Calculated properties

| Compound | Symmetry | Method | Adsorption energy of atomic hydrogen at the GGA-RPBE level [eV] | Adsorption energy of atomic nitrogen at the GGA-RPBE level [eV] | Hydrogen adsorption energy minus nitrogen adsorption energy calculated with the RPBE functional [eV] |
|---|---|---|---|---|---|
| Fe5Ge(0001) surface | P-3m1, no. 164 | RPBE | -0.35 | -0.59 | 0.235 |
| L12 Ni3In(111) surface | - | RPBE | -0.62 | 0.04 | -0.662 |